AgCuGeSe3 (Cc, No. 9), (001) surface plane, 2 Se termination above Se and, on the other side, Cu termination above Ag
functional: r2SCAN
mean surface energy: 0.36 J/m²
mean tensile surface stress averaged over directions: 0.4 N/m

Mg2MoB6 (P6/mmm), (0001) surface, ending in Mg2Mo over 6 B and, on the other side, ending in 6 B over Mg2Mo
functional: r2SCAN
mean surface energy: 2.76 J/m²
mean tensile surface stress averaged over directions: 2.3 N/m

Sr3Zn3In (Cmcm, No. 63), (001) surface plane, Sr termination above Zn and, on the other side, SrZn termination above Sr
functional: r2SCAN
mean surface energy: 0.60 J/m²
mean tensile surface stress averaged over directions: 0.4 N/m

BiGe4Te5 (Immm), (001) surface, ending in Ge over Te, Te, Ge and Ge and, on the other side, ending in BiTe over Ge
functional: r2SCAN+rVV10
mean surface energy: 0.40 J/m²
mean tensile surface stress averaged over directions: 0.9 N/m

Zr5Pd9P7 (Amm2, No. 38), (010) surface plane, Pd termination above P and, on the other side, Zr termination above P
functional: r2SCAN
mean surface energy: 1.64 J/m²
mean tensile surface stress averaged over directions: 1.3 N/m

perovskite SrBiO3, (001) surface plane, 2 O termination above 2 Bi and, on the other side, O termination above 2 Sr
functional: r2SCAN
mean surface energy: 0.86 J/m²
empty surface states below conduction bottom: 0.44 eV
mean tensile surface stress averaged over directions: 0.6 N/m

Mg4MnTe4Se (I-4), (110) surface, ending in half a plane of Mg over Te
functional: r2SCAN+rVV10
mean surface energy: 0.64 J/m²
filled surface states above valence top: 0.44 eV
empty surface states below conduction bottom: 0.26 eV
mean tensile surface stress averaged over directions: 0.4 N/m

Sr2Bi2Ti2OF2 (I4/mmm, No. 139), (103) surface plane, half a plane of TiO termination above Bi
functional: r2SCAN
mean surface energy: 0.72 J/m²
mean tensile surface stress averaged over directions: 1.2 N/m

Rh2MnAl (Fm-3m), (111) surface, ending in half a plane of Rh over Al and, on the other side, ending in half a plane of Rh over Mn
functional: r2SCAN
mean surface energy: 2.54 J/m²
mean tensile surface stress averaged over directions: 2.0 N/m

Ge7Si25 (P1, No. 1), (001) surface plane, Ge2Si2 termination above GeSi3, Ge2Si2 and 4 Si and, on the other side, GeSi3 termination above GeSi3 and 4 Si
functional: r2SCAN
mean surface energy: 1.35 J/m²
empty surface states below conduction bottom: 0.63 eV
mean tensile surface stress averaged over directions: 1.0 N/m

YBCO (Ba2YCu3O7), (001) surface, ending in Ba over O and, on the other side, ending in Cu over 2 O
functional: r2SCAN
mean surface energy: 0.77 J/m²
mean tensile surface stress averaged over directions: 1.6 N/m

SrGaAl (P-6m2, No. 187), (10-11) surface plane, Ga termination above Sr and, on the other side, Al termination above Sr
functional: r2SCAN
mean surface energy: 0.84 J/m²
mean tensile surface stress averaged over directions: 0.1 N/m

CaIrSi3 (I4mm, No. 107), (001) surface plane, half a plane of Ca termination above Si and, on the other side, half a plane of Ca termination above Ir
functional: r2SCAN
mean surface energy: 1.56 J/m²
mean tensile surface stress averaged over directions: 1.0 N/m

CuAlTeS (Cc, No. 9), (11-1) surface plane, S termination above Al and, on the other side, Cu termination above S and Cu
functional: r2SCAN
mean surface energy: 0.51 J/m²
mean tensile surface stress averaged over directions: -0.8 N/m

Hf4TiC5 (I4/m), (100) surface, ending in TiC over HfC and, on the other side, ending in HfC over HfC and HfC
functional: r2SCAN
mean surface energy: 2.57 J/m²
mean tensile surface stress averaged over directions: 1.2 N/m

NbPtB (Cmcm, No. 63), (110) surface plane, Nb termination above Nb and, on the other side, Pt termination above B
functional: r2SCAN
mean surface energy: 2.98 J/m²
mean tensile surface stress averaged over directions: 2.7 N/m